Computed values

Compound & Space group & Case & Method & Defect formation energy [eV] \\
\hline
In6W2TeO18 & P321 & neutral O vacancy, O-rich & r2SCAN & 3.14 \\
lithium magnesium niobium oxide (Li3Mg2NbO6) & C2/m & neutral oxygen vacancy defect (v_O), O-rich & HSE06 & 6.68 \\